1. monoclinic InSSb3SeTe4 (Pm, #6): r2SCAN+rVV10 (remark: doubtful: it includes the strain energy of another functional's geometry) energy of mixing from InSb3S2Te4 and InSb3Se2Te4 in the Pm structure 1.307 meV/atom